AuIn2 (Fm-3m), Ti substituting for In, 25% Ti by PBEsol => D(E) averaged from about 0.4 eV below to about 0.4 eV above E_F 0.510 states/eV per atom
(110)-oriented GaFrSSe surface (P-1, no. 2), 10.6 Å slab by TASK => VBM depth below vacuum 5.13 eV
(100)-oriented TaTi4N4 surface (I4/m, no. 87), 6.6 Å slab by PBEsol => theoretical E_g 0.00 eV
Ga6Cu4FeMn (I4/mmm, no. 139) by r2SCAN (remark: doubtful) => ω_max(Γ) of the simulation cell 239.3 cm-1
(001)-oriented CoY6Br10 surface (P-1, no. 2), 8.4 Å slab by PBEsol => VBM depth below vacuum 3.90 eV
VTaSi2AsP (P4mm, no. 99) by GAM => volume 13.7 Å³ per atom
WMoZrO8 (Cm, no. 8) by HSEsol => theoretical E_g 4.13 eV
CuGeP2 (I-42d, no. 122) by PBEsol => bulk modulus 94 GPa
(110)-oriented D4-ordered AgSbTe2 surface, 6.0 Å slab by HSE06 => electron affinity 3.72 eV
Zn2Al7 (P-31m), (10-10) surface, 16.9 Å film by vdW-DF2 => work function Φ 4.33 eV
Ni5ZrB2 (Immm, no. 71) by PBEsol => ΔE_f -0.51 eV atom⁻¹
CuY3Mg3Si2 (P-62m, no. 189), Lu atom occupying an Y lattice site (Lu_Y), 1-in-9 replacement by r²SCAN+SOC => D(E) averaged from about 0.4 eV below to about 0.4 eV above E_F 0.325 states/eV per atom
(11-20)-oriented AuHf4C2P surface (P-6m2, no. 187), 8.3 Å slab by PET-OMAD-S (machine-learned potential) => surface formation energy 2.28 J/m²
Hf3TiSe6Te2 (P2/m), neutral Se vacancy (next to 2 Hf and 1 Ti), 24-atom cell by HSE06+D3(BJ) => D(E) averaged from about 0.4 eV below to about 0.4 eV above E_F 0.162 states/eV per atom
(010)-oriented AlGa2Sr surface (Pnma, no. 62), 10.4 Å slab by r2SCAN => surface formation energy 0.97 J/m²
ZnCdMgSe3 (Imm2, no. 44) by PBEsol => wavenumber of the lowest-lying optical phonon at the Brillouin zone centre (negative if imaginary) 44.94 cm-1